Computed values

formula  symmetry  system  method  remark  result
NiAs-type CoAs(10-12) slab  -  -  DFT-r2SCAN  -  work function 5.1 eV
ZrMgO3  No. 148  -  DFT-HSE06  -  complexity factor of the electrons in HSE06 8.2; electron mass in HSE06, in the lightest direction 2.51 mₑ; electron mass in HSE06, in the heaviest direction 7.16 mₑ; least vertical distance from the electrons' band to the next, near its edge, in HSE06 0.22 eV; assured complexity factor of the electrons in HSE06 8.2; assured density-of-states mass of the electrons in HSE06 10.89 mₑ
Ca3Al2N4  P212121  (101) surface  DFT-r2SCAN  may be polar  surface energy 1.6 J/m2
CdBeGe2P4  No. 82  -  the study of doping limits (r2SCAN, against HSE06's band edges)  -  n-type doping limit below the conduction-band bottom 0.16 eV; p-type doping limit above the valence-band top 0.25 eV
TaLi4O5  No. 87  -  DFT-r2SCAN  -  largest atomic moment 0.24 μB; magnetisation 0.13 T; size of the spin polarisation at Fermi level 100 %; lead of parallel spins over the best other order 8 meV per magnetic atom
PbZr4S8  R-3m  -  r2SCAN+rVV10  -  energy of the cheapest swap of two unlike atoms 1.38 eV
Y8C3O2  No. 12  -  DFT-r2SCAN  -  density 5.03 g/cm³; energy above competing phases 34 meV/atom; cohesive energy 6.00 eV/atom; states at Fermi level 0.48 per eV per atom
Sc16Ge15MoO56  No. 166  -  DFT-r2SCAN  the magnetic order is undecided  largest atomic moment 1.02 μB; magnetisation 0.03 T
Ag2MgSiTe4  I-42m  -  DD-r2SCANH with spin-orbit coupling  -  theoretical band gap 1.4 eV
MgY4S2  No. 63  -  DFT-r2SCAN  -  shear modulus 35 GPa; Young's modulus 88 GPa
Sr4CaO5  C2/m  -  the study of doping limits (r2SCAN, against HSE06's band edges)  -  p-type doping limit above the valence-band top 0.24 eV; n-type doping limit below the conduction-band bottom -0.24 eV
MoTi7N8(100) slab  No. 225  -  RPBE  -  adsorption energy of CO by RPBE -1.301 eV